Simulation summary

Y3Pt3InSn2 (Amm2)
functional: r2SCAN
small-sphere absorption in water over the 400–700 nm range: 13 μm²/μm³
small-sphere absorption in water over the 700–1350 nm range: 4.4 μm²/μm³

Rb2Mg3S4 (Ibam)
functional: r2SCAN+rVV10
mean Bader basin volume V_Bader of Rb: 28.2 Å³
mean Bader basin volume V_Bader of Mg: 6.2 Å³
mean Bader basin volume V_Bader of S: 39.4 Å³

La6AgTe5 (C2/m)
functional: r2SCAN+rVV10
orbital-resolved DOS at EF for Ag 4d (eV⁻¹ per Ag atom): 0.037
orbital-resolved DOS at EF for La 5d (eV⁻¹ per La atom): 0.82
orbital-resolved DOS at EF for La 4f (eV⁻¹ per La atom): 0.14
orbital-resolved DOS at EF for Te 5s (eV⁻¹ per Te atom): 0.006
orbital-resolved DOS at EF for Te 5p (eV⁻¹ per Te atom): 0.078

YCu2Si2 (I4/mmm)
functional: r2SCAN
bulk modulus B: 125 GPa

Sr2PdAs3 (Fmmm)
functional: r2SCAN+rVV10
orbital-resolved DOS at EF for Sr 4d (eV⁻¹ per Sr atom): 0.26
orbital-resolved DOS at EF for Pd 4d (eV⁻¹ per Pd atom): 0.29
orbital-resolved DOS at EF for As 4s (eV⁻¹ per As atom): 0.025
orbital-resolved DOS at EF for As 4p (eV⁻¹ per As atom): 0.48

Cs2LiInSb2 (Ibam)
functional: r2SCAN+rVV10
average volume per atom: 36.2 Å^3/atom

NaSrCeBr6 (P-31c)
functional: r2SCAN+U
mean Bader basin volume V_Bader of Na: 9.6 Å³
mean Bader basin volume V_Bader of Sr: 20.3 Å³
mean Bader basin volume V_Bader of Ce: 21.1 Å³
mean Bader basin volume V_Bader of Br: 43.9 Å³

Ti3TaSn2C2 (P3m1)
functional: r2SCAN
3d orbital population per Ti atom (occupied states): 2.9
EF-referenced center of mass of the occupied Ti 3d partial DOS: -2.69 eV
5d orbital population per Ta atom (occupied states): 4.0
EF-referenced center of mass of the occupied Ta 5d partial DOS: -3.55 eV
5s orbital population per Sn atom (occupied states): 1.4
EF-referenced center of mass of the occupied Sn 5s partial DOS: -8.01 eV